Within DFT (PBE), CoSO4 (Cmcm) (at 1.5 GPa) is found to have a frequency of the lowest Γ-point optical mode (negative values denote imaginary frequencies) of 108.7 cm⁻¹.

hexagonal ZrSiC2 (P63mc, hexagonal) was studied in DFT (PBEsol), where its frequency of the lowest Γ-point optical mode (negative values denote imaginary frequencies) equals 40.78 cm⁻¹.

trigonal PtS2 (P-3m1, trigonal) (+3% uniaxial strain along [1-100]) was studied in r2SCAN+rVV10 (remark: doubtful: it relaxed to a cell whose proportions differ from the given one's by over 8%), where its frequency of the lowest Γ-point optical mode (negative values denote imaginary frequencies) equals 292.5 cm⁻¹.

rhombohedral ordered In0.5Al0.5Sb (R3m, rhombohedral) (+0.75% biaxial strain in the (0001) plane) was studied in DFT (PBEsol), where its frequency of the lowest Γ-point optical mode (negative values denote imaginary frequencies) equals 38.81 cm⁻¹.

Within Tersoff (force field), wurtzite GaN (P63mc) (+2.4% biaxial strain in the (10-10) plane, other dimensions held) is found to have a frequency of the lowest Γ-point optical mode (negative values denote imaginary frequencies) of 155.2 cm⁻¹.

Within EAM (force field), B2 TaMo (+1.8% shear strain between [001] and [110]) is found to have a frequency of the lowest Γ-point optical mode (negative values denote imaginary frequencies) of 167.3 cm⁻¹.

rutile SnO2 (P42/mnm, tetragonal) (+1.5% biaxial strain in the (110) plane, other dimensions held) was studied in r2SCAN meta-GGA, where its frequency of the lowest Γ-point optical mode (negative values denote imaginary frequencies) equals 137.8 cm⁻¹.

Within CHGNet 0.3.0 (machine-learned potential), cubic KCdI3 (Pm-3m, cubic) is found to have a frequency of the lowest Γ-point optical mode (negative values denote imaginary frequencies) of -41.31 cm⁻¹.

Cd2HgTe3 (I-4m2) was studied in DFT (PBEsol), where its frequency of the lowest Γ-point optical mode (negative values denote imaginary frequencies) equals 25.84 cm⁻¹.

An ultrathin sheet of GaHO2 (on the lattice of AuHO2) was studied in DFT (PBE), where its frequency of the lowest Γ-point optical mode (negative values denote imaginary frequencies) equals 143.0 cm⁻¹.

tetragonal Pb2TiSnO6 (P4/mmm, tetragonal) was studied in DFT (PBEsol), where its frequency of the lowest Γ-point optical mode (negative values denote imaginary frequencies) equals -160.5 cm⁻¹.

trigonal InGa2NAs2 (P3m1, trigonal) was studied in DFT-LDA, where its frequency of the lowest Γ-point optical mode (negative values denote imaginary frequencies) equals 38.73 cm⁻¹.

tetragonal BaSrNb2O6 (P4/mmm, tetragonal) was studied in SevenNet-l3i5 (machine-learned potential), where its frequency of the lowest Γ-point optical mode (negative values denote imaginary frequencies) equals 58.73 cm⁻¹.

Within DFT-LDA, a sheet of NbSSe (+1.5% biaxial strain in its plane) is found to have a frequency of the lowest Γ-point optical mode (negative values denote imaginary frequencies) of 154.2 cm⁻¹.

Hf2ZrS6 (R-3) (+1% biaxial strain in the (0001) plane) was studied in PBE+D3(BJ), where its frequency of the lowest Γ-point optical mode (negative values denote imaginary frequencies) equals 56.03 cm⁻¹.

Within SevenNet-0 (machine-learned potential), trigonal Ti2CuAl (P3m1, trigonal) is found to have a frequency of the lowest Γ-point optical mode (negative values denote imaginary frequencies) of 65.07 cm⁻¹.

Within DFT (PBEsol), tetragonal ordered Hg0.5Zn0.5Te (P-4m2, tetragonal) (-2.25% uniaxial strain along [110], other dimensions held) is found to have a frequency of the lowest Γ-point optical mode (negative values denote imaginary frequencies) of 29.00 cm⁻¹.

Zr3Nb2WN6 (Cmmm) was studied in PET-OMat-S (machine-learned potential), where its frequency of the lowest Γ-point optical mode (negative values denote imaginary frequencies) equals -188.6 cm⁻¹.

Within revPBE, wurtzite CuCl is found to have a frequency of the lowest Γ-point optical mode (negative values denote imaginary frequencies) of 29.82 cm⁻¹.

tetragonal Fe3Ir2Co3Ga2 (P4mm, tetragonal) was studied in MACE-MPA-0 (machine-learned potential), where its frequency of the lowest Γ-point optical mode (negative values denote imaginary frequencies) equals 67.66 cm⁻¹.

Within DFT (PBE), In4AlP2Sb3 (R3m) is found to have a frequency of the lowest Γ-point optical mode (negative values denote imaginary frequencies) of 27.00 cm⁻¹.

Within DFT (PBEsol), MgSiNSb (P3m1) is found to have a frequency of the lowest Γ-point optical mode (negative values denote imaginary frequencies) of 111.0 cm⁻¹.

Within DFT (PBEsol), an ultrathin sheet of SnGeSSe3 is found to have a frequency of the lowest Γ-point optical mode (negative values denote imaginary frequencies) of 69.56 cm⁻¹.

trigonal ordered Ge0.25Si0.75 (P3m1, trigonal) was studied in PET-OMat-S (machine-learned potential), where its frequency of the lowest Γ-point optical mode (negative values denote imaginary frequencies) equals 92.20 cm⁻¹.

Within PET-OMat-S (machine-learned potential), tetragonal ordered Si0.5Ge0.25Sn0.25 (P-4m2, tetragonal) is found to have a frequency of the lowest Γ-point optical mode (negative values denote imaginary frequencies) of 78.86 cm⁻¹.

CuPt-ordered InGaAs2 (R3m) was studied in r2SCAN meta-GGA, where its frequency of the lowest Γ-point optical mode (negative values denote imaginary frequencies) equals 52.38 cm⁻¹.

Within PET-OMat-S (machine-learned potential), hexagonal Ca3Ag3P2Sb (P-6, hexagonal) (on the lattice of Ca3Ag3P2As) is found to have a frequency of the lowest Γ-point optical mode (negative values denote imaginary frequencies) of 68.98 cm⁻¹.

Within r2SCAN meta-GGA, hexagonal LiCuS (P63/mmc, hexagonal) (+1% biaxial strain in the (0001) plane) is found to have a frequency of the lowest Γ-point optical mode (negative values denote imaginary frequencies) of 48.80 cm⁻¹.

hexagonal MoRu (P-6m2, hexagonal) (+0.8% biaxial strain in the (0001) plane) was studied in DFT-LDA, where its frequency of the lowest Γ-point optical mode (negative values denote imaginary frequencies) equals 142.2 cm⁻¹.

trigonal MgB2Br8 (P-3m1, trigonal) was studied in PBE+D3(BJ), where its frequency of the lowest Γ-point optical mode (negative values denote imaginary frequencies) equals -53.04 cm⁻¹, its average electronic part of the relative permittivity equals 3.602, its long-wavelength index of refraction (isotropic average) equals 1.898 and its birefringence (ne − no) equals -0.120.

tetragonal IrMo2Al (P4/mmm, tetragonal) was studied in DFT (PBEsol), where its frequency of the lowest Γ-point optical mode (negative values denote imaginary frequencies) equals 122.2 cm⁻¹.

cubic ordered Ge0.125Si0.875 (P-43m, cubic) (-2.25% biaxial strain in the (001) plane, other dimensions held) was studied in GFN1-xTB (tight binding), where its frequency of the lowest Γ-point optical mode (negative values denote imaginary frequencies) equals 84.52 cm⁻¹.